Calculated properties

crystal & functional & remark & dissociation energy at 0 K [eV] \\
\hline
reaction NiI(g) → Ni(g) + I(g) & B2GP-PLYP-D3(BJ)//ωB97X-D3(BJ) & not checked against measurements; includes a large, rough spin-orbit shift & 2.91 \\